Computed values

Task: estimate the LDA result for a neutral missing nickel atom (V$_\text{Ni}$) in rhombohedral NiFe (R$\bar{3}$m) (32-atom cell, Ni-rich) (remark: doubtful: it includes the strain energy of another functional's geometry).
Answer: defect formation energy 2.3 eV

Task: estimate the RPBE result for a neutral missing selenium atom (V$_\text{Se}$) in trigonal Pb$_3$S$_2$Se (P$\bar{3}$m1) (24-atom cell, from the pure elements) (remark: doubtful: it includes the strain energy of another functional's geometry).
Answer: defect formation energy 1.7 eV

Q: What does PBEsol give for the neutral lithium interstitial (Li$_\text{i}$) in tetragonal copper monoxide (CuO) (P4$_2$/mmc) (32-atom cell, Cu-rich)?
A: The defect formation energy is -0.6 eV.

Task: estimate the PBE result for a neutral Ag vacancy in chalcopyrite AgAlSe2 (I-42d) (32-atom cell, from the pure elements).
Answer: defect formation energy 0.9 eV

Q: What does PET-OMat-S (machine-learned potential) give for a neutral bromine-on-lead antisite defect (Br$_\text{Pb}$) (site 2 of 3) in trigonal lead dibromide (PbBr$_2$) (P3m1) (36-atom cell, Br-rich) (remark: doubtful: it includes the strain energy of another functional's geometry)?
A: The defect formation energy is 0.0 eV.

Task: estimate the r2SCAN+rVV10 result for a neutral Te vacancy (next to 3 Ge and 3 Sb) in Ge2SbAlTe5 (P3m1) (36-atom cell, from the pure elements) (remark: doubtful: it includes the strain energy of another functional's geometry).
Answer: defect formation energy 2.1 eV

Q: What does PBEsol give for a neutral silicon-on-ruthenium antisite defect (Si$_\text{Ru}$) in FeSi-type ruthenium monosilicide (P2$_1$3) (32-atom cell, Si-rich) (remark: doubtful: it includes the strain energy of another functional's geometry)?
A: The defect formation energy is 0.6 eV.

Task: estimate the r2SCAN result for a neutral missing silicon atom (V$_\text{Si}$) in orthorhombic YAlSi (Cmcm) (36-atom cell, from the pure elements).
Answer: defect formation energy 1.6 eV

Q: What does PBEsol give for a neutral Al vacancy (next to 6 Al, 4 Cu and 1 Ni) in CoNiCu2Al6 (P3m1) (30-atom cell, from the pure elements)?
A: The defect formation energy is 2.4 eV.

Q: What does r2SCAN give for a neutral missing cesium atom (V$_\text{Cs}$) in rhombohedral CsLaS$_2$ (R$\bar{3}$m) (under +2% of biaxial strain in the (0001) plane (on the ordered crystal's own axes), 28-atom cell, from the pure elements) (remark: doubtful: it includes the strain energy of another functional's geometry)?
A: The defect formation energy is 3.9 eV.

Task: estimate the r2SCAN result for a neutral missing molybdenum atom (V$_\text{Mo}$) in hexagonal TiMoN$_2$ (P$\bar{6}$m2) (36-atom cell, from the pure elements) (remark: doubtful: it includes the strain energy of another functional's geometry).
Answer: defect formation energy 2.6 eV

Q: What does PET-OMat-S (machine-learned potential) give for a neutral In-on-Al antisite (4-fold site) in InAlO3 (P1) (30-atom cell, from the pure elements)?
A: The defect formation energy is 3.6 eV.

Task: estimate the MACE-MPA-0 (machine-learned potential) result for a neutral sulfur-on-selenium antisite defect (S$_\text{Se}$) in rhombohedral ordered ZnS$_{0.5}$Se$_{0.5}$ (R3m) (28-atom cell, from the pure elements).
Answer: defect formation energy -0.2 eV

Q: What does PET-OMat-S (machine-learned potential) give for a neutral Zr vacancy in Zr3CN (R3c) (30-atom cell, from the pure elements)?
A: The defect formation energy is 4.2 eV.

Q: What does r2SCAN+D3(BJ) give for a neutral Sb vacancy in paraelectric SbSI (Pnma) (24-atom cell, from the pure elements)?
A: The defect formation energy is 2.9 eV.

Task: estimate the MACE-MPA-0 (machine-learned potential) result for a neutral missing tin atom (V$_\text{Sn}$) in trigonal SnPt$_2$Se$_6$ (P$\bar{3}$m1) (36-atom cell, from the pure elements) (remark: doubtful: it includes the strain energy of another functional's geometry).
Answer: defect formation energy 3.4 eV

Q: What does r2SCAN give for a neutral missing sulfur atom (V$_\text{S}$) (site 3 of 3) in rhombohedral Sn$_3$PtS$_7$Se (R3m) (24-atom cell, from the pure elements)?
A: The defect formation energy is 2.0 eV.

Q: What does MACE-MPA-0 (machine-learned potential) give for a neutral As vacancy (site 1 of 5) in Al8P3As5 (Cm) (32-atom cell, from the pure elements)?
A: The defect formation energy is 3.3 eV.

Q: What does TPSS give for a neutral missing silicon atom (V$_\text{Si}$) (site 9 of 9) in trigonal ordered Ge$_{0.25}$Si$_{0.75}$ (P3m1) (36-atom cell, Si-rich) (remark: doubtful: it includes the strain energy of another functional's geometry)?
A: The defect formation energy is 2.5 eV.

Task: estimate the revPBE result for a neutral silicon-on-molybdenum antisite defect (Si$_\text{Mo}$) in orthorhombic ordered W$_{0.5}$Mo$_{0.5}$Si$_2$ (Cmmm) (36-atom cell, from the pure elements) (remark: doubtful: it includes the strain energy of another functional's geometry).
Answer: defect formation energy 5.2 eV

Task: estimate the WC result for a neutral missing sulfur atom (V$_\text{S}$) (site 1 of 2) in orthorhombic lithium orthothioborate (Li$_3$BS$_3$) (Pnma) (28-atom cell, from the pure elements) (remark: doubtful: it includes the strain energy of another functional's geometry).
Answer: defect formation energy 3.8 eV

Task: estimate the PBE result for a neutral missing tin atom (V$_\text{Sn}$) in tetragonal ZrSnTe (P4/nmm) (24-atom cell, from the pure elements).
Answer: defect formation energy 0.9 eV

Task: estimate the PBE result for the neutral hydrogen interstitial (H$_\text{i}$) in monoclinic TiSi$_3$O$_8$ (C2/m) (36-atom cell, from the pure elements).
Answer: defect formation energy 0.9 eV

Task: estimate the PBEsol result for a neutral titanium-on-germanium antisite defect (Ti$_\text{Ge}$) in cubic GeTiO$_4$ (F$\bar{4}$3m) (24-atom cell, from the pure elements).
Answer: defect formation energy -4.2 eV

Q: What does PET-OMat-S+D3(BJ) (machine-learned potential) give for a neutral Cd interstitial in Cd3SSeTe (P3m1) (under -1.5% of biaxial strain in the (0001) plane (on the ordered crystal's own axes), 24-atom cell, from the pure elements)?
A: The defect formation energy is 1.7 eV.

Task: estimate the PET-OMat-S+D3(BJ) (machine-learned potential) result for a neutral cadmium-on-tellurium antisite defect (Cd$_\text{Te}$) in rhombohedral ordered Cd$_{0.5}$Zn$_{0.5}$Se$_{0.5}$Te$_{0.5}$ (R3m) (28-atom cell, from the pure elements).
Answer: defect formation energy 3.2 eV

Q: What does PET-OMat-S (machine-learned potential) give for a neutral sulfur self-interstitial (S$_\text{i}$) in trigonal ordered Cd$_{0.5}$Zn$_{0.5}$S (P3m1) (32-atom cell, from the pure elements)?
A: The defect formation energy is 1.5 eV.

Q: What does PBEsol+D3(BJ) give for a neutral missing oxygen atom (V$_\text{O}$) in B1 magnesium monoxide (54-atom cell, Mg-rich)?
A: The defect formation energy is 1.3 eV.

Task: estimate the PET-OMat-S+D3(BJ) (machine-learned potential) result for a neutral missing zinc atom (V$_\text{Zn}$) (site 1 of 3) in monoclinic ordered Cd$_{0.2}$Hg$_{0.2}$Zn$_{0.6}$S (Cm) (30-atom cell, from the pure elements).
Answer: defect formation energy 3.8 eV

Q: What does PW91 give for a neutral missing silicon atom (V$_\text{Si}$) (site 3 of 4) in monoclinic ordered Sn$_{0.1}$Si$_{0.4}$Ge$_{0.5}$ (Cm) (30-atom cell, from the pure elements) (remark: doubtful: it includes the strain energy of another functional's geometry)?
A: The defect formation energy is 2.1 eV.

Task: estimate the LDA result for a neutral In vacancy (site 4 of 4) in In4Ga2P3As3 (P1) (24-atom cell, from the pure elements) (remark: doubtful: it includes the strain energy of another functional's geometry).
Answer: defect formation energy 4.0 eV

Task: estimate the MACE-MPA-0 (machine-learned potential) result for a neutral H interstitial in Ga4AlSb5 (Cm) (30-atom cell, from the pure elements).
Answer: defect formation energy 0.9 eV